With GGA-PBE, we obtain for YSc2InN4 (I4/mmm) (-1.6% uniaxial strain along [110]) an E(ε) − E(0) of 3.128 meV/atom and an axial stress under uniaxial loading (tensile positive) of -4.819 GPa.